Simulation summary

Compound & System & Method & Remark & Result \\
\hline
the reaction Cu(P(CH3)3)(Cp)* → Cu(P(CH3)3)* + (Cp)* on Al-terminated θ-CuAl2(001) precovered with 16.4 H per nm² & 1.83 nm² cell & r²SCAN+rVV10//rev-vdW-DF2 & the same calculation in rev-vdW-DF2 missed its lab check on clean surfaces' barriers; the saddle has no imaginary mode on a rigid slab; the surface itself rearranges; may include a further rebuilding of the surface; any barrier to entering the layer is left out & transition-state energy relative to the gas-phase reactant -0.86 eV \\
1L-MoS$_{2}$ & one impact of a neutral 25 eV N atom, normal incidence, impact line 1.44 Å from one top S atom and 1.89 Å from another top S atom, slab at 0 K & PBEsol molecular dynamics & not checked against measurements; one trajectory, not a mean & no. of slab bonds still broken at the end 0.00 \\